r²SCAN+U gives monoclinic Y3W3Mo2O20 (C2/c) (remark: the magnetic order is undecided) a largest atomic moment of 0.23 μB, a magnetisation of 0.03 T, a size of the spin polarisation at Fermi level of 100 % and a lead of parallel spins over the best other order of 1 meV per magnetic atom.

DFT-r2SCAN gives monoclinic YB3O6 (C2) an elongation of the equilibrium shape of 1.14.

r²SCAN+rVV10 predicts that trigonal Ca5LaNi9 (P31m) has a formation energy of -0.09 eV per atom.

DFT-r2SCAN gives monoclinic KW7Si6N18 (C2/m) a shear modulus of 66 GPa and a Young's modulus of 166 GPa.

r²SCAN+rVV10 gives rhombohedral Rb15Ga(BF4)Br15 (R3m) a net magnetic moment of 0.00 μB per atom.

r²SCANh gives monoclinic RbAgGaAlS4 (C2/c) a volume of 24.1 Å³ per atom.

r²SCAN+rVV10 predicts that antifluorite Be2C has a net magnetic moment of 0.00 μB per atom.

DFT-r2SCAN gives cubic ZrFe4P12 (Im-3) a net magnetic moment of 0.00 μB per atom.

r²SCAN+rVV10 gives Ti2Nb21S43 (R3) a volume of 19.5 Å³ per atom.

DFT-r2SCAN gives hexagonal Sc2Hf14Ga5C10Br (P6_3/mmc) a volume of 15.4 Å³ per atom.

DFT-r2SCAN gives cubic RuRh7As4 (P-43m) a net magnetic moment of 0.00 μB per atom.

DFT-r2SCAN gives a (100)-oriented tetragonal Y2ScS4 surface (I4/mmm) a work function of 3.09 eV.

DFT-r2SCAN predicts that monoclinic Sr2Si3O8 (P2_1/c) has a net magnetic moment of 0.00 μB per atom.

r²SCAN+rVV10 predicts that a (001)-oriented monoclinic CsIn2GaTh3Te3 surface (C2/m) has a surface energy of 0.28 J/m².

r²SCAN+rVV10 predicts that monoclinic Sc2ZrTe4 (P2_1/m) has a bulk modulus of 51 GPa.

DFT-r2SCAN predicts that tetragonal Ba2YCu3O6 has a calculated band gap of 0.12 eV. As measured, Ba2YCu3O6 (P4/mmm) has an optical gap of 1.7 eV (tetragonal, charge-transfer gap of semiconducting phase).

DFT-r2SCAN predicts that tetragonal BaCa2Ru4Si4 (I4mm) has a net magnetic moment of 0.00 μB per atom.

DFT-HSE06 predicts that orthorhombic Sr5Sn2P6 (Pbam) has a calculated band gap of 0.74 eV.

DFT-r2SCAN predicts that a (100)-oriented triclinic CuGe12Si16P3 surface (P1) (remark: may be polar) has a surface energy of 1.23 J/m².

DFT-r2SCAN predicts that rhombohedral Na3Dy4CuPd24O32 (R3) (remark: 4f moments left out) has a net magnetic moment of 0.00 μB per atom.

a learned potential, on a structure that the potential relaxed and DFT didn't gives Zr3Ta6PbSnC7 (R3m) a volume by a learned potential, on a structure that it relaxed and DFT didn't of 13.88 Å³ per atom, a formation energy by a learned potential, on a structure that it relaxed and DFT didn't of -0.742 eV per atom and an energy above rivals by a learned potential, on a structure that it relaxed and DFT didn't of 51 meV per atom.

DFT-r2SCAN predicts that a (212)-oriented orthorhombic Ti6AlSnO surface (Pmn2_1) has a surface energy of 1.75 J/m².

DFT-HSE06 gives monoclinic Ba2Si3O8 (P2_1) a calculated least direct gap of 6.28 eV.

DFT-r2SCAN predicts that a (111)-oriented orthorhombic TaB surface (Cmcm) has a work function of 4.33 eV. In the lab, TaB (Cmcm) shows a work function of 2.9 eV.